PBEsol run on FrK2AgAu2As2 in C2/m finished: incompressibility = 26 GPa
PBEsol+DMFT run on ZrMo4Se10 in P-3m1 finished: maximum long-time d-shell magnetic moment in the paramagnetic phase = 0.178 μ_B, maximum equal-time d-shell moment = 1.834 μ_B, mass enhancement factor = 1.125